C on P's site in In3GaP4 (P-43m) (in the growth that favours it most) was studied in r2SCAN with HSE06 band edges, where its formation energy at the VBM for charge state 0 equals 2.96 eV and its formation energy at the VBM for charge state -1 equals 3.02 eV. Within HSE, O_{i} diffusion in ZnTe (zinc-blende, charge state 0) (remark: this method missed its lab check) is found to have a migration energy for three-dimensional diffusion of 1.02 eV. Within r²SCAN, the (001) surface of La2Ni3 (Cmce) (ending in half a plane of Ni over La) is found to have a Ni surface-atom displacement along the outward normal, referenced to the slab center of -0.56 Å. Within r2SCAN with HSE06 band edges, V_{Ba} in double perovskite Ba2ZnMoO6 (growth conditions giving the lowest defect formation energy) (remark: further charges may be stable) is found to have a formation energy at the VBM for charge state +4 of 1.47 eV, a formation energy at the VBM for charge state +3 of 1.15 eV, a formation energy at the VBM for charge state +2 of 2.04 eV, a formation energy at the VBM for charge state +1 of 3.41 eV, a formation energy at the VBM for charge state 0 of 4.67 eV and a formation energy at the VBM for charge state -2 of 6.56 eV. The (110) surface plane of orthorhombic Mg4Al (Immm, orthorhombic) (Mg4Al-terminated, with Mg4Al beneath) was studied in r²SCAN, where its mean in-plane tensile surface stress equals 1.0 N/m. Within r2SCAN with HSE06 band edges, O_{F} in rhombohedral BaTiF6 (R-3m, rhombohedral) is found to have a FWHM at room temperature of the luminescence from hole capture by a centre of charge -1 of 0.89 eV. The (10-1) surface plane of monoclinic Ba2YAg5S6 (C2/m, monoclinic) (Ag-terminated, with Ag beneath, from the bulk band edges) was studied in r²SCAN, where its CBM depth below vacuum equals 2.97 eV. Ca on Ge's site in Ca2Ge3O8 (C2/m) (site 4h at 0 0.26 0.5) was studied in r2SCAN with HSE06 band edges (remark: further charges may be stable), where its luminescence band width at room temperature for capture of an electron by the defect with charge -1 equals 0.75 eV. F_{O} in rhombohedral Ca3WO6 (R-3, rhombohedral) (at (0.03, 0.19, 0.4), Wyckoff 18f) was studied in r2SCAN with HSE06 band edges (remark: further charges may be stable), where its number of unpaired electrons (q = +1) equals 0.00 and its number of unpaired electrons (q = 0) equals 1. Within HSE, La_{Ba} in rhombohedral Ba2LaSbO6 (R-3, rhombohedral) is found to have an E(+/-) - E_VBM of 4.34 eV and an E_CBM - E(+/-) of 1.51 eV. Within r²SCAN, an isolated Au impurity in epsilon-Ag3Sn (Pmmn, orthorhombic) (remark: it replaces Sn) is found to have a solution enthalpy at the solid solubility limit of 0.09 eV and a volume change of the host lattice of -6.5 Å³ per solute atom. The (100) surface of ZrCo4Zn (F-43m) (ending in half a plane of Zn over 2 Co) was studied in r²SCAN, where its WF equals 4.49 eV. Al vacancy diffusion in rhombohedral Al4C3 (ion charge: 3, path: the easiest that leads in all three directions) was studied in r2SCAN on a learned potential's paths, where its energy barrier for 3D migration equals 5.58 eV. H_{i} in triclinic Bi3SbO7 (P-1, triclinic) was studied in HSE, where its E(+/-) - E_VBM equals 2.87 eV and its E_CBM - E(+/-) equals 0.66 eV. V_{Mg} in tetragonal MgAl2SiN4 (I-42m, tetragonal) was studied in r2SCAN with HSE06 band edges (remark: further charges may be stable), where its number of unpaired electrons (q = -1) equals 1 and its number of unpaired electrons (q = -2) equals 0.00. Within HSE, H vacancy in C7H10N2 (P21/c) (remark: further charges may be stable) is found to have an E(0/-) - E_VBM of 1.90 eV and an E_CBM - E(0/-) of 2.40 eV.